{"compound": "magnesium zirconate (MgZrO3)", "space_group": "Pnma", "method": "r2SCAN", "formation enthalpy [eV per atom]": -3.31}
{"compound": "Li4CaSb2", "space_group": "R-3m", "method": "PBEsol", "formation enthalpy [eV per atom]": -0.78}
{"compound": "Zn7Ag2Ca3", "space_group": "R-3m", "method": "r²SCAN+D3(BJ)", "formation enthalpy [eV per atom]": -0.26}
{"compound": "InAuMgCa", "space_group": "C2/m", "method": "rMS-RPBEl", "remark": "doubtful: it includes the strain energy of another functional's geometry", "formation enthalpy [eV per atom]": -0.57}
{"compound": "zirconium diselenide (ZrSe2)", "space_group": "P-6m2", "system": "sheet, 1L", "method": "r²SCAN+D3(BJ)", "formation enthalpy [eV per atom]": -1.33}
{"compound": "ordered CsK0.5Rb0.5As3", "space_group": "Fmm2", "method": "PBEsol", "formation enthalpy [eV per atom]": -0.40}
{"compound": "Ni2PtPd5Co4", "space_group": "P1", "method": "HSE06", "remark": "doubtful: it includes the strain energy of another functional's geometry", "formation enthalpy [eV per atom]": -0.24}
{"compound": "Y4ScS4", "space_group": "I4/m", "method": "r²SCAN+SOC", "formation enthalpy [eV per atom]": -2.00}
{"compound": "Bi2SnBa2", "space_group": "P4/mbm", "method": "r2SCAN", "formation enthalpy [eV per atom]": -0.82}
{"compound": "ReMo2SSe5", "space_group": "Cm", "system": "sheet, 1L", "method": "rVV10", "formation enthalpy [eV per atom]": -0.37}
{"compound": "YTiCu2Pd4", "space_group": "Pmm2", "method": "MS-PBEl", "remark": "doubtful: it includes the strain energy of another functional's geometry", "formation enthalpy [eV per atom]": -0.55}
{"compound": "In4CuPt2", "space_group": "R-3m", "method": "r²SCAN+SOC", "remark": "doubtful: it includes the strain energy of another functional's geometry", "formation enthalpy [eV per atom]": -0.39}